Q: What does PBEsol give for Be₂Cd₃S₃Se₂ [R3m]?
A: The direction-averaged hole mass mh (harmonic mean) is 0.333 mₑ, the G_VRH is 19.49 GPa, the Hill Young's modulus EH is 52.93 GPa, the elastic tensor component C11 is 79.54 GPa and the elastic tensor component C12 is 44.21 GPa.

Task: estimate the r2SCAN result for Na₂PdC₂ [P3̄m1] (-3.6% [0001] uniaxial strain, lateral dimensions fixed).
Answer: energy difference ΔE with respect to the unstrained lattice 30.13 meV/atom and applied uniaxial stress (σ > 0 for tension) -16.14 GPa

Task: estimate the PBEsol result for CuAg [P6̄m2] (constrained to the PdAg lattice).
Answer: N(E) within ~0.2 eV of EF 0.324 states/eV per atom, average band velocity magnitude at EF 11.10 10⁵ m/s, direction-averaged Drude plasma frequency 8.497 eV, ħω_p,ab 8.612 eV, bare c-axis plasma frequency ωp,c 8.261 eV and bulk resistivity × MFP, directional mean 7.907 10⁻¹⁶ Ω m²

Task: estimate the PBEsol result for Pt₅In [P6̄2m].
Answer: ρ0λ along c 9.632 10⁻¹⁶ Ω m²